DFT results

| Crystal | System | Method | Ta-I distance (breaking bond) [Å] | Ta-I Mayer bond order (breaking bond) | H-O distance (breaking bond) [Å] | H-O Mayer bond order (breaking bond) | Ta-O distance (forming bond) [Å] | Ta-O Mayer bond order (forming bond) |
|---|---|---|---|---|---|---|---|---|
| gas-phase TS for protolytic formation of Ta(OOH)I4 from TaI5 and H2O2 with release of HI | via the spin-singlet route | ωB97X-D3(BJ) | 3.01 | 0.57 | 1.42 | 0.24 | 2.09 | 1.02 |